* VSbP (P1): r2SCAN+rVV10 net magnetic moment μ 0.03 μB per atom
* ScB3S6 (P321): r2SCAN+rVV10 calculated density 1.99 g/cm3, decomposition energy ΔEd (compound minus competing phases) 85 meV per atom, cohesive energy of the solid 4.99 eV atom⁻¹
* NbTe5 (Cmcm): r2SCAN+DMFT at 600 K with a fixed double counting, paramagnetic DMFT gap in the paramagnetic phase 0.0 eV, mass enhancement m*/m from DFT+DMFT 1.15, DMFT Sommerfeld coefficient Cel/T per formula unit 5.9 mJ/(mol K²), maximum DMFT instantaneous local moment √⟨m_z²⟩ 1.74 μ_B, largest screened local moment along one axis from paramagnetic DMFT 0.23 μ_B
* LaBaO2 (R-3m): DFT-r2SCAN net magnetic moment μ 0.00 μB per atom
* CuRbS (Cmcm): r2SCAN+rVV10 net magnetic moment μ 0.00 μB per atom
* GaCuCs5Sb3 (R3m): DFT-HSE06 calculated smallest direct gap 1.26 eV
* ordered Cu2W0.75Mo0.25TcO6 (R-3): r2SCAN+U net magnetic moment μ 0.00 μB per atom
* Ta5ZrC2 (P4mm): DFT-r2SCAN net magnetic moment μ 0.00 μB per atom
* Na2CuO2 (Cmc21): DFT-HSE06 calculated band gap 2.46 eV
* Rh2SbTe6 (Pca21), spin-paired calculation: r2SCAN+rVV10 calculated density 7.50 g/cm3, cohesive energy of the solid 3.54 eV atom⁻¹, DOS at the Fermi level 0.111 per eV per atom
* Sn2Al3Nb15 (P-4m2): DFT-r2SCAN calculated density 7.93 g/cm3, decomposition energy ΔEd (compound minus competing phases) 23 meV per atom, cohesive energy of the solid 5.91 eV atom⁻¹, DOS at the Fermi level 1.33 per eV per atom
* Ru7La3 (P21/m): DFT-r2SCAN calculated density 8.92 g/cm3, decomposition energy ΔEd (compound minus competing phases) 86 meV per atom, cohesive energy of the solid 5.65 eV atom⁻¹, DOS at the Fermi level 0.69 per eV per atom
* Os8ReMo(100) surface (Amm2): DFT-r2SCAN surface formation energy 3.05 J m-2
* V2Hf2C3(201) surface (C2/m): DFT-r2SCAN surface formation energy 2.45 J m-2
* Sn3Te2S10 (C2/m): r2SCAN+rVV10 net magnetic moment μ 0.00 μB per atom
* ordered FeSn0.5Ge0.5 (R-3m): DFT-r2SCAN calculated density 7.22 g/cm3, decomposition energy ΔEd (compound minus competing phases) 302 meV per atom, cohesive energy of the solid 3.87 eV atom⁻¹, DOS at the Fermi level 0.37 per eV per atom
* VPaBa2O6(100) surface (Fm-3m): DFT-r2SCAN surface formation energy 1.12 J m-2
* CoFe3Y4B4 (P-42m): DFT-PBEsol calculated density 5.53 g/cm3, decomposition energy ΔEd (compound minus competing phases) 4 meV per atom, DOS at the Fermi level 1.02 per eV per atom
* Pb3CaOSe3 (P4/mmm): r2SCAN+rVV10 formation energy from the elements -0.97 eV atom⁻¹
* Al4GeO8 (P21/c): DFT-HSE06 formation energy from the elements -2.79 eV atom⁻¹
* K3Fe2GaO6 (P21): DFT-HSE06 calculated smallest direct gap 4.53 eV
* VCa4O5 (R-3m): r2SCANh net magnetic moment μ 0.00 μB per atom
* TiPdO4 (P2/c): r2SCANh formation energy from the elements -1.83 eV atom⁻¹
* SnAg2Te3 (P-3m1): r2SCAN+rVV10 shear modulus 6 GPa, elastic modulus (E) 16 GPa
* ScPtTmO5 (C2/c): DFT-r2SCAN formation energy from the elements -2.69 eV atom⁻¹
* CrYSbO6 (Cc): r2SCAN+U formation energy from the elements -2.47 eV atom⁻¹
* SnZrHfO6 (P-1): r2SCAN+rVV10 calculated density 7.63 g/cm3, decomposition energy ΔEd (compound minus competing phases) 30 meV per atom, cohesive energy of the solid 6.87 eV atom⁻¹
* ZrPtY2O6 (C2/m): DFT-r2SCAN formation energy from the elements -3.14 eV atom⁻¹
* In4As2Se3 (P1): r2SCAN+rVV10 formation energy from the elements -0.53 eV atom⁻¹
* Si3BP5 (P-4): r2SCAN+rVV10 V/N 17.0 Å^3/atom
* Co2IBr3 (C2): r2SCAN+U compression modulus 9 GPa
* IrInO (P-1): DFT-r2SCAN calculated density 11.92 g/cm3, decomposition energy ΔEd (compound minus competing phases) 76 meV per atom, cohesive energy of the solid 5.12 eV atom⁻¹, DOS at the Fermi level 0.32 per eV per atom